{"compound": "tetragonal Ti₂Sn", "space_group": "No. 139", "system": "neutral Ti antisite on the Sn site, calculated in a cell of 27 atoms", "method": "N12", "density of states within about 0.4 eV of the Fermi level [states/eV per atom]": 1.195}
{"compound": "monoclinic ZrTiSe₄", "space_group": "No. 10", "system": "Pt-on-Ti substitution, 1-in-4 replacement", "method": "r2SCAN+rVV10", "density of states within about 0.4 eV of the Fermi level [states/eV per atom]": 0.155}
{"compound": "hexagonal FeGe", "space_group": "P6/mmm", "system": "Be substituting for Ge (site 2 of 2), 1 in 18", "method": "r2SCAN meta-GGA", "density of states within about 0.4 eV of the Fermi level [states/eV per atom]": 0.536, "spin polarisation near the Fermi level [%]": -5.00, "net spin moment of the cell [μB]": 39.24, "largest spin moment on one atom [μB]": 2.376}
{"compound": "rhombohedral InGe₆Te₈", "space_group": "No. 148", "system": "2D sheet, number of layers: 1", "method": "MACE-MPA-0 (machine-learned potential)", "remark": "doubtful: it includes the strain energy of another functional's geometry", "formation energy [eV per atom]": -0.1}
{"compound": "Cu3AsSe4", "space_group": "I-42m", "system": "Cl substituting for Se, 1 in 16", "method": "BEEF-vdW", "remark": "doubtful: it includes the strain energy of another functional's geometry", "substitution energy [eV]": -0.9}
{"compound": "cubic Ti₂CrIr", "space_group": "No. 225", "system": "Rh-on-Ir substitution, 1-in-8 replacement", "method": "DFT (PBEsol)", "substitution energy [eV]": 0.5}
{"compound": "monoclinic Na₂Tl₃Br₅", "space_group": "No. 12", "method": "PET-OMat-S (machine-learned potential)", "shear modulus (Hill average) [GPa]": 7.40, "Young's modulus (Hill average) [GPa]": 19.08, "Poisson's ratio (Hill average)": 0.290, "longitudinal speed of sound in a polycrystal [km/s]": 2.208, "transverse speed of sound in a polycrystal [km/s]": 1.200, "elastic Debye temperature [K]": 122.8}
{"compound": "cubic TiRhCuAl", "space_group": "No. 216", "system": "Zn-on-Al substitution, 1-in-8 replacement", "method": "DFT (PBEsol)", "density of states within about 0.4 eV of the Fermi level [states/eV per atom]": 0.709}
{"compound": "tetragonal Y₂Co₄Si₃P", "space_group": "No. 99", "system": "neutral Y monovacancy (next to 8 Co, 4 P and 4 Si), calculated in a cell of 40 atoms", "method": "DFT (PBEsol)", "mean outward shift of the defect site's first shell of neighbours [Å]": -0.017, "largest shift of a host atom [Å]": 0.063}
{"compound": "monoclinic RuAsSe", "space_group": "No. 14", "system": "(001) surface, film thickness 5.7 Å", "method": "r2SCAN meta-GGA", "surface energy [J/m²]": 0.9}
{"compound": "Y5P4S", "system": "(100) film, about 9 Å thick ({310} on the underlying cubic axes), with La for the outermost Y", "method": "HSE06 hybrid DFT", "density of states within about 0.2 eV of the Fermi level [states/eV per atom]": 0.188}
{"compound": "tetragonal Ca₂MgInO", "space_group": "No. 123", "method": "SevenNet-0 (machine-learned potential)", "remark": "doubtful: it relaxed to a cell whose proportions differ from the given one's by over 8%", "transverse speed of sound in a polycrystal [km/s]": 2.966, "elastic Debye temperature [K]": 356.4}
{"compound": "tetragonal PtAu₄Cu₅", "space_group": "No. 123", "method": "PET-MAD-S 1.6 (machine-learned potential)", "lowest optical phonon at the zone centre (negative if imaginary) [cm⁻¹]": 35.68}
{"compound": "BaRhIrSn2", "space_group": "P4/nmm", "system": "(100) surface, 4.6 Å film", "method": "HSE06 hybrid DFT", "density of states within about 0.2 eV of the Fermi level [states/eV per atom]": 0.470}
{"compound": "La2OSe2", "space_group": "Cmc21", "system": "(110) surface, 16.1 Å film", "method": "optPBE-vdW", "remark": "doubtful: it includes the strain energy of another functional's geometry", "surface energy [J/m²]": 1.0}
{"compound": "cubic Sc₆Sn₂O", "space_group": "No. 225", "system": "neutral Sn monovacancy, 36-atom cell, μi = μi(pure element)", "method": "r2SCAN meta-GGA", "formation energy [eV]": 3.9}